DFT results

Calculations on AgCuIn (I4mm, tetragonal) ((100)-plane biaxial strain: -4.5%) with GGA-PBEsol yield a calculated energy band gap of 0.00 eV. With MACE-MPA-0 (machine-learned potential), we obtain for In4Cu4BiSb3 (P-43m, cubic) an E_form of 0.03 eV/atom.